S solute at the fcc Cu Σ3 (112)[1-10] STGB (segregant areal density 1.6 nm^-2) was studied in RPBE (remark: the same calculation in r2SCAN missed its lab check), where its min. E$_{seg}$, E(most stable segregation site) − E(most stable site in bulk Cu) equals -0.40 eV.